Computed values

compound, symmetry, case, method, remark, result
InGaZnO4, P2/m, "(N_O + Si_Ga) complex, Ga and Zn ordered in rows, charge +1, C1 symmetry, local vibrational mode: the 4th highest of 4", r2SCAN, -, normalized kinetic energy distribution (KED) weight in the mode for a neighboring O atom 1.69 Å away from the defect's Si 0.37; mode kinetic energy fraction on the defect Si 0.24; mode kinetic energy fraction on the defect N 0.16; normalized kinetic energy distribution (KED) weight in the mode for a neighboring O atom 1.67 Å away from the defect's Si 0.10; normalized kinetic energy distribution (KED) weight in the mode for a neighboring O atom 1.64 Å away from the defect's Si 0.04
4H-SiC, -, "(Al_Si + F_i) complex, 4H polytype, charge 0, Cs symmetry, local vibrational mode: the 4th highest of 4, mostly of atoms other than the defect's F and Al, in a phonon gap", r2SCAN, -, kinetic energy distribution (KED) fraction for one carbon atom 2.36 Å from the defect's aluminum 0.68; fraction of the mode's kinetic energy on a Si atom 2.61 Å from the defect's Al atom (larger fraction of 2 such atoms) 0.06; kinetic energy fraction of the mode localized on the smaller contributor of the 2 Si neighbors at 2.61 Å from the defect Al 0.05
alpha-Al2O3, -, "(Ca_Al + H_i) complex, charge +2, C1 symmetry, local vibrational mode: the 2nd highest of 2, a bend or wag of H across its bond to O", r2SCAN, -, mode kinetic energy fraction on the defect H 0.94; vibration angle of the defect's H atom with respect to the c-axis 52 °
HfZrO4, Pc, "Si on Hf's site, polar orthorhombic phase, Hf and Zr in alternate (001) planes, charge 0, C1 symmetry, local vibrational mode: the highest of 3", r2SCAN, the structure may be metastable in r2SCAN, mode kinetic energy fraction on the defect Si 0.44; normalized kinetic energy distribution (KED) weight in the mode for a neighboring O atom 1.62 Å away from the defect's Si 0.36; normalized kinetic energy distribution (KED) weight in the mode for a neighboring O atom 1.64 Å away from the defect's Si 0.12; normalized kinetic energy distribution (KED) weight in the mode for a neighboring O atom 1.63 Å away from the defect's Si 0.05
diamond cubic Si, Fd-3m, "Al on Si's site next to interstitial C, charge -1, Cs symmetry, local vibrational mode: the 3rd highest of 3, mostly of atoms other than the defect's C", r2SCAN, -, kinetic energy distribution (KED) fraction for one silicon atom 1.80 Å from the defect's carbon 0.36; kinetic energy distribution (KED) fraction for one silicon atom 1.78 Å from the defect's carbon 0.30; kinetic energy distribution (KED) fraction for one silicon atom 1.75 Å from the defect's carbon 0.17
baddeleyite (ZrO2), -, "(Si_Zr + O_i) complex, charge 0, at a 3-fold site of O, C1 symmetry, local vibrational mode: the 2nd highest of 2, mainly a stretch of O-Si", r2SCAN, the structure may be metastable in r2SCAN, normalized kinetic energy distribution (KED) weight in the mode for a neighboring O atom 1.66 Å away from the defect's Si 0.69; mode kinetic energy fraction on the defect Si 0.15; mode kinetic energy fraction on O at 1.45 Å from the defect's O 0.04; mode kinetic energy fraction on the defect O 0.03; normalized kinetic energy distribution (KED) weight in the mode for a neighboring O atom 1.79 Å away from the defect's Si 0.03
β-Si3N4, P63/m, "Ti on Si's site next to interstitial H, charge -1, Cs symmetry, local vibrational mode: the 8th highest of 8, mostly of atoms other than the defect's H, in a phonon gap", r2SCAN, may lie within the host's longitudinal optical band, "fractional contribution to the mode's kinetic energy from the larger contributor of 2 nitrogen atoms 2.06 Å from the defect's hydrogen 0.29; fractional contribution to the mode's kinetic energy from the smaller contributor of 2 nitrogen atoms 2.06 Å from the defect's hydrogen 0.25; kinetic energy distribution (KED) fraction for one titanium atom 1.73 Å from the defect's hydrogen 0.07; normalised kinetic energy distribution (KED) weight of the N atom contributing more to the mode out of 2 nearby 0.05; modal KE fraction (nearby N, lower value of 2) 0.05; fraction of the mode's kinetic energy on a Si atom 1.78 Å from the defect's H atom (larger fraction of 2 such atoms) 0.04"
zinc-blende GaAs, F-43m, "(B_Ga + H_i) complex, charge 0, C3v symmetry, local vibrational mode: the 3rd highest of 4, 2-fold degenerate", r2SCAN, "less sure, as it changed much in a smaller cell", mode kinetic energy fraction on the defect B 0.85; mode kinetic energy fraction on the defect H 0.06; proportion of the vibrational mode's kinetic energy carried by an As neighbour 2.13 Å away from the B of the defect (greatest share of 3 such neighbours) 0.03; kinetic energy distribution (KED) fraction for the 2nd most contributing of 3 As atoms located 2.13 Å from the defect B 0.03; kinetic energy distribution (KED) fraction for the 3rd most contributing of 3 As atoms located 2.13 Å from the defect B 0.03
monoclinic HfO2, P21/c, "Si on Hf's site next to Sn on Hf's site, charge -2, C1 symmetry, local vibrational mode: the 3rd highest of 3", r2SCAN, the structure may be metastable in r2SCAN; may lie within the host's longitudinal optical band, normalized kinetic energy distribution (KED) weight in the mode for a neighboring O atom 1.67 Å away from the defect's Si 0.36; mode kinetic energy fraction on the defect Si 0.25; normalized kinetic energy distribution (KED) weight in the mode for a neighboring O atom 1.65 Å away from the defect's Si 0.16
zinc-blende AlAs, -, "H_i defect, charge +1, Cs but nearly C3v symmetry, local vibrational mode: the 4th highest of 6, in a phonon gap", r2SCAN, -, "mode kinetic energy fraction on the defect H 0.40; normalized kinetic energy distribution (KED) weight in the mode for a neighboring Al atom 1.82 Å away from the defect's H 0.27; normalized kinetic energy distribution (KED) weight in the mode for a neighboring As atom 1.54 Å away from the defect's H 0.09; normalised kinetic energy distribution (KED) weight of the Al atom contributing more to the mode out of 2 nearby 0.03; modal KE fraction (nearby Al, lower value of 2) 0.03; angle between ⟨110⟩ and the displacement of the defect H atom 11 °"
α-quartz SiO2, -, "(Al_Si + C_Si) complex, charge -1, C1 symmetry, local vibrational mode: the 5th highest of 5, in a phonon gap", r2SCAN, -, mode kinetic energy fraction on the defect C 0.65; normalized kinetic energy distribution (KED) weight in the mode for a neighboring O atom 1.43 Å away from the defect's C 0.07; normalized kinetic energy distribution (KED) weight in the mode for a neighboring O atom 1.41 Å away from the defect's C 0.07; fractional contribution to the mode kinetic energy from a Si atom in the neighbourhood of the defect 0.03; normalized kinetic energy distribution (KED) weight in the mode for a neighboring O atom 1.32 Å away from the defect's C 0.02; normalized kinetic energy distribution (KED) weight in the mode for a neighboring O atom 1.42 Å away from the defect's C 0.02
hexagonal GaN, -, "(Li_Ga + Sn_Ga) complex, charge 0, C1 symmetry, local vibrational mode: the 4th highest of 5, in a phonon gap", r2SCAN, -, fractional contribution to the mode kinetic energy from a Sn atom in the neighbourhood of the defect 0.03; normalized kinetic energy distribution (KED) weight in the mode for a neighboring N atom 1.97 Å away from the defect's Li 0.03; vibration angle of the defect's Li atom with respect to the c-axis 17 °
diamond-cubic Ge, Fd-3m, "(N_Ge + P_Ge) complex, at the measured lattice, charge 0, C3v symmetry, local vibrational mode: the 2nd highest of 3, 2-fold degenerate", r2SCAN, -, mode kinetic energy fraction on the defect P 0.74; mode KE fraction on one Ge at 2.37 Å from defect P (max. of 3 values) 0.08; mode KE fraction on one Ge at 2.37 Å from defect P (2nd highest of 3 values) 0.08; kinetic energy fraction of the mode localised on the 3rd largest contributor of the 3 Ge neighbours at 2.37 Å from the defect P 0.08
C, Fd-3m, "B_i defect, charge +1, Cs but nearly C2v symmetry, local vibrational mode: the 2nd highest of 2", r2SCAN, the structure may be metastable in r2SCAN, mode kinetic energy fraction on the defect B 0.43; kinetic energy distribution (KED) fraction for one carbon atom 1.44 Å from the defect's boron 0.35; kinetic energy distribution (KED) fraction for one carbon atom 1.47 Å from the defect's boron 0.16; kinetic energy distribution (KED) fraction for one carbon atom 1.32 Å from the defect's boron 0.02; angle between ⟨110⟩ and the displacement of the defect B atom 6 °
wurtzite ZnO, P63mc, "P on Zn's site, charge +3, C3v symmetry, local vibrational mode: the 2nd highest of 3 found about its light atoms, mainly a stretch of O-P", r2SCAN, further local modes may be missing, mode kinetic energy fraction on the defect P 0.45; proportion of the vibrational mode's kinetic energy carried by an O neighbour 1.57 Å away from the P of the defect (greatest share of 4 such neighbours) 0.37; kinetic energy distribution (KED) fraction for the 2nd most contributing of 4 O atoms located 1.57 Å from the defect P 0.08; kinetic energy distribution (KED) fraction for the 3rd most contributing of 4 O atoms located 1.57 Å from the defect P 0.06; 4th largest fractional contribution to the kinetic energy of the mode among the 4 oxygen atoms 1.57 Å from the defect's phosphorus atom 0.03; vibration angle of the defect's P atom with respect to the c-axis 7 °
bixbyite In2O3, Ia-3, "(Si_In + H_i) complex, charge +2, C1 symmetry, local vibrational mode: the highest of 7, mainly a stretch of O-H", r2SCAN, -, mode kinetic energy fraction on the defect H 0.94; normalized kinetic energy distribution (KED) weight in the mode for a neighboring O atom 0.98 Å away from the defect's H 0.06; angle between ⟨111⟩ and the displacement of the defect H atom 9 °
β-Ga2O3, -, "(Ge_Ga + H_i) complex, charge 0, at a 4-fold site of Ga, C1 symmetry, local vibrational mode: the 3rd highest of 3, a bend or wag of H across its bonds to Ge and Ga", r2SCAN, -, mode kinetic energy fraction on the defect H 0.91
sinoite (Si2N2O), -, "H_i defect, charge -1, C1 symmetry, local vibrational mode: the 2nd highest of 2, a bend or wag of H across its bond to Si", r2SCAN, may lie within the host's longitudinal optical band, mode kinetic energy fraction on the defect H 0.86
hafnon (HfSiO4), -, "(Al_Si + H_i) complex, charge 0, C1 symmetry, local vibrational mode: the 3rd highest of 4, a bend or wag of H across its bond to O, in a phonon gap", r2SCAN, -, mode kinetic energy fraction on the defect H 0.72; normalized kinetic energy distribution (KED) weight in the mode for a neighboring O atom 0.98 Å away from the defect's H 0.14; vibration angle of the defect's H atom with respect to the c-axis 19 °
cubic Y2O3, Ia-3, "(Al_Y + H_i) complex, charge +1, C1 symmetry, local vibrational mode: the 2nd highest of 6, a bend or wag of H across its bond to O", r2SCAN, the structure may be metastable in r2SCAN, mode kinetic energy fraction on the defect H 0.95; mode kinetic energy fraction on the defect Al 0.02; angle between ⟨100⟩ and the displacement of the defect H atom 6 °
zinc-blende SiGe, -, "(B_Ge + H_i) complex, an ordered alloy, charge 0, C3v symmetry, local vibrational mode: the 4th highest of 6, a bend or wag of H across its bonds to B and Si, 2-fold degenerate", r2SCAN, -, mode kinetic energy fraction on the defect H 0.80; mode KE fraction on one Si at 2.08 Å from defect B (max. of 3 values) 0.06; mode KE fraction on one Si at 2.08 Å from defect B (2nd highest of 3 values) 0.06; kinetic energy fraction of the mode localised on the 3rd largest contributor of the 3 Si neighbours at 2.08 Å from the defect B 0.06
MgO, Fm-3m, "B on Mg's site next to F on O's site, charge +1, Cs symmetry, local vibrational mode: the highest of 3, mainly a stretch of O-B", r2SCAN, -, mode kinetic energy fraction on the defect B 0.67; normalized kinetic energy distribution (KED) weight in the mode for a neighboring O atom 1.52 Å away from the defect's B 0.17; fractional contribution to the mode's kinetic energy from the larger contributor of 2 oxygen atoms 1.55 Å from the defect's boron 0.03; fractional contribution to the mode's kinetic energy from the smaller contributor of 2 oxygen atoms 1.55 Å from the defect's boron 0.03; angle between ⟨100⟩ and the displacement of the defect B atom 9 °